Task: estimate the optB88-vdW//rev-vdW-DF2 result for SiI₃N(C(CH₃)(NCH₃))(CH₃)* → Me-amd* + SiI₃* on the Ni/Si-terminated NiSi(111) surface (Me-amd: N,N'-dimethylacetamidinate) (remark: the same calculation in rev-vdW-DF2 missed its lab check; a lower, chelated state may have been missed; a lower path, on which other bonds change too, may exist; only an estimate, as no saddle converged).
Answer: activation energy from the adsorbed reactant 0.76 eV

Q: What does r2SCAN-D4/SMD//B3LYP-D4 give for the aqueous cleavage of the Si-O bond of SiF3-OSi(CH3)3 (a cluster model of a silylated oxide or low-k film) by HF with H3O⁺ (3 further explicit waters, etchant at 1 mol/L, its parts already together, associative path) (remark: this method missed its lab check)?
A: The relative Gibbs energy of intermediate 3 (adduct, 25 °C, separated reactants = 0) is 20.4 kJ/mol, the ΔG_TS4 relative to the sum of the isolated reactants (Si-O scission, T = 25 °C) is 44.4 kJ/mol and the G_rel of the product complex (25 °C, reference: infinitely separated reactants) is 28.7 kJ/mol.

Task: estimate the r2SCAN+rVV10 result for CF4 adsorbed on W(110), with half a layer of O in threefold hollows (2×1) (coverage 0.88 per nm², intact).
Answer: adsorption-induced deformation energy of the surface 0.00 eV, adsorbate strain energy (distortion/interaction analysis) 0.00 eV, adsorbate-surface interaction energy E_int at the adsorbed geometry -0.26 eV, nonlocal dispersion component of E_ads -0.19 eV, change in zero-point vibrational energy on adsorption 0.01 eV and highest harmonic wavenumber of the adsorbate 1245 cm-1

Q: What does HSE06 on r2SCAN geometries give for an In atom (neighbours O at 2.05, 2.09, 2.10 and 2.16 Å; nearest metal Ga at 3.17 Å; 2.1 Å from the defect) at an O vacancy (charge +2; the missing O was bonded to 2 In, 1 Ga and 1 Zn; nearest metals In at 2.1 Å, Ga at 2.2 Å, Zn at 2.5 Å, Zn at 3.6 Å and In at 3.6 Å) in a-InGaZnO (In:Ga:Zn = 1:3:2) (remark: such values missed their lab check, which had only other elements; a learned potential made the glass)?
A: The ¹¹⁵In quadrupole coupling C_Q (eQV_zz/h) is -185 MHz and the EFG asymmetry parameter η is 0.65.

Task: estimate the RPBE//r2SCAN+rVV10 result for the reaction Si2H6(g) → SiH3* + SiH3* (dissociative adsorption) at two top atoms that surface each other across a trough (bare Si and bare Si) on otherwise H-covered Si(110) (1.25 nm² cell) (remark: r2SCAN+rVV10 missed its lab check on barriers; a barrierless path may exist).
Answer: transition-state energy relative to the adsorbed state 0.74 eV, transition-state energy relative to the separated reactants 0.94 eV, reverse activation energy 2.52 eV and overall reaction barrier, maximum energy rise from any state to a subsequent state 0.94 eV

Q: What does r2SCAN on r2SCAN+rVV10 geometries give for a C atom (bonded to 2 H, C and S) of intact adsorbed EtSH on clean GaAs(110) surface (coverage 0.74 per nm²) (remark: less sure, as electrons probably drifted into a level that the hole pulls down)?
A: The Bader atomic charge q(C) in the core-hole final state, hole charge counted is -1.08 e and the adsorbate's uptake of Bader electrons in response to core ionisation (overstates the charge transfer) is 0.29.

Q: What does DFT (r2SCAN) give for an O atom (bonded to 4 In; 2.99 Å from the defect) at interstitial H (charge -1; as a hydroxyl; nearest metals Zn at 2.5 Å, In at 2.6 Å, In at 2.8 Å, In at 2.9 Å and In at 2.9 Å) in amorphous InZnO_x (In/Zn = 5/1) (remark: not checked against measurements; a learned potential made the glass; it may ionize in a larger cell; metals trap two of the electrons, and in HSE06 such forms are almost never as stable as charge +1; includes a lasting rearrangement of the glass; without the cell's charged background, about 0.2 eV higher per unit of positive charge; with the core hole its sign may differ)?
A: The O 1s binding energy shift in the initial-state approximation, relative to the O mean in the pristine film is -0.43 eV and the defect-induced initial-state shift in the O 1s binding energy of the same atom is -0.20 eV.

Task: estimate the r2SCAN+rVV10 result for one aluminum atom on an unsupported 1H-WS₂ monolayer with two neighbouring sulfur vacancies on the upper side (at the transition state for passing through).
Answer: E_def of the sheet 5.70 eV

Q: What does r2SCAN + a Boltzmann size-effect model give for MgAlSi (space group Pnma) ((100) top surface, current in that plane and perpendicular to [010], single crystal with fully diffuse surfaces) (remark: not checked against measurements; its bulk resistivity comes from a calculation that missed its lab check)?
A: The resistivity of a 5 nm wide square wire at 295 K is 34.4 μΩ·cm, the resistivity of a 10 nm wide square wire at 295 K is 23.0 μΩ·cm and the resistivity of a 20 nm wide square wire at 295 K is 16.7 μΩ·cm.

Task: estimate the optB88-vdW//rev-vdW-DF2 result for Rh(CH₂CHCH₂) adsorbate on Si-terminated RhSi(011) with the MnP structure (lattice axes b < a < c) (remark: the same calculation in rev-vdW-DF2 missed its lab check).
Answer: E_form (ref. Rh(s), CH₄(g), H₂(g)) 2.06 eV

Q: What does rev-vdW-DF2 give for CH₂CCH₂ on Si-terminated tetragonal WSi₂(112)?
A: The shortest interfacial C–Si bond, adsorbate C to surface Si is 1.83 Å, the length of the C–H bond in the adsorbed state is 1.10 Å and the d(C–C) in the adsorbate is 1.50 Å.

Q: What does rev-vdW-DF2 with HSE06 band edges give for the point defect Mn_Ti in anatase (TiO₂) (with the pure elements as reservoirs) (remark: not checked against measurements)?
A: The formation energy with the Fermi level at midgap is 4.33 eV and the most stable charge state with the Fermi level at midgap is 0.00 e.